| Crystal | Space group | Case | Method | Remark | Electron affinity χ [eV] |
|---|---|---|---|---|---|
| Cs2GeI4 (100) | I4/mmm | d_slab = 5.8 Å | r²SCAN | - | 3.12 |
| NbO4V (010) | C2/c | d_slab = 10.0 Å | r2SCAN+D3(BJ)-ATM | - | 4.82 |
| FrH2Na (100) | P4/nmm | d_slab = 18.0 Å | HISS | - | 0.81 |
| MgMoO4 | C2/c | sheet, 2 layers | HSE06+D3 | - | 4.42 |
| La2GeI2 | P-3m1 | sheet, 1 layer | HSE06+D3(BJ) | - | 4.42 |
| GaIn4P5 (100) | I-4m2 | d_slab = 8.2 Å | r2SCAN+D3(BJ) | - | 3.90 |
| Pb2SeSn2Te3 (010) | C2/m | d_slab = 4.4 Å | r²SCAN | - | 3.53 |
| BeCN2 | - | (100) slab, ca. 9 Å thick, in the ordered crystal's own setting | PBEsol | - | 2.27 |
| CaCl2O2Pb2 | - | In dopant on a Pb site in a sheet, substitution level 1/10 | HSE06 | doubtful | 3.80 |
| O6Rh2W (001) | P42/mnm | d_slab = 9.0 Å | r²SCAN | - | 4.25 |
| Cd5Se2Te3 (100) | Imm2 | d_slab = 4.5 Å | HSE06 | - | 3.29 |
| LiFeAl2O6 | C2/m | (010) surface, 8.4 Å film | PBEsol | not the ground state | 5.76 |